Q: What does r2SCAN meta-GGA give for intermetallic YIn2Sn in P4/mmm?
A: The states at Fermi level with spin-orbit coupling is 0.42 per eV per atom.

Q: What does r²SCAN+U+rVV10 give for the thallium yttrium cobalt chloride TlYCo2Cl8 in R-3?
A: The formation energy is -1.54 eV per atom.